Simulation summary

[harmonic transition-state theory on RPBE//rev-vdW-DF2] loss of one H atom from adsorbed CH3CH(CH3)OH to the Ir(111) surface, leaving CH3C(CH3)OH* and H*, at a CO precoverage of 7.8 per nm², periodic surface cell of 1.03 square nanometres (remark: the barrier may be too high, as the path starts above the reactants' lowest state; the layer rearranges into a higher form than its reference, and a lower one may exist; the barrier may be too low, as DFT didn't follow the whole path; any barrier to entering the layer is left out; may be too fast, as any rise to the separated fragments isn't counted): log10(reaction probability per collision from the gas) at 300 °C, site blocking by the layer ignored = -19.5
[rev-vdW-DF2] single hafnium solute atom on a substitutional site 4.6 Å below the (100) surface of molybdenum: height of the hafnium atom over the uppermost atoms of the pristine surface = -4.58 Å, Δr(Hf) relative to the lattice site = 0.02 Å, d_min(Hf–Mo) = 2.76 Å, Hf Bader charge = 1.01 e, largest shift in a host atom's position = 0.06 Å